Simulation summary

orthorhombic KB$_2$C$_4$ in Amm2 was studied in r2SCAN, where its density equals 1.89 g/cm³, its energy above competing phases equals 111 meV/atom, its cohesive energy equals 6.28 eV/atom and its states at Fermi level equals 0.27 per eV per atom.

Within full matrix elements in PBEsol, on HSE06's bands, LiAlTe2 in I-42d (carriers: holes) is found to have a hole mobility from full matrix elements of 110 cm²/(V s).

Within r2SCAN, cubic thorium palladium germanide (ThPd$_4$Ge$_{12}$) in Im$\bar{3}$ is found to have a volume of 18.8 Å³ per atom.

Within r2SCAN, tetragonal Cs$_2$ZrSeCl$_4$ in P4mm is found to have a net magnetic moment of 0.00 μB per atom.

SmCo2C2 in I4/mmm was studied in r2SCAN, where its volume equals 11.4 Å³ per atom.

Within HSE06, rhombohedral BaCO$_3$ in R3m is found to have a calculated least direct gap of 6.60 eV.

Within r2SCAN, averaged at 300 K, monoclinic CaZn$_2$AsP in P2/m is found to have a mean hole mass of 0.37 mₑ.

Within r2SCAN+rVV10, cubic sodium scandium indium chloride (NaScIn$_2$Cl$_6$) in Fm$\bar{3}$m is found to have a hole mass in the heaviest direction of 1.00 mₑ, a holes' distance to the next band at their edge of 0.47 eV, an electrons' least distance to the next band, among the states near their edge of 0.00 eV, a holes' least distance to the next band, among the states near their edge of 0.22 eV, a distance from the electrons' edge to the other spin's of 0.00 eV and a distance from the holes' edge to the other spin's of 0.00 eV.

α-TeO2 in P41212 was studied in G0W0 from r2SCAN (with r2SCAN's spin-orbit coupling added), where its calculated least direct gap by G0W0 with spin-orbit coupling equals 4.57 eV and its calculated excess of the least direct gap over the band gap by G0W0 with spin-orbit coupling equals 0.07 eV.

cubic rubidium calcium iridium hydride (RbCaIrH$_6$) in F$\bar{4}$3m was studied in PBEsol, where its volume equals 12.5 Å³ per atom.

Within r2SCAN+U, Mg3MoO6 in R3 is found to have a calculated band gap of 2.89 eV.

orthorhombic BaCuAg intermetallic in Pmma was studied in PBE, where its net magnetic moment equals 0.00 μB per atom.